DFT results

* fluorite calcium fluoride, K interstitial: HSE06 (remark: the guest may have taken a host atom's site; this charge state isn't settled) minimum K–F interatomic distance in charge state -1 2.40 Å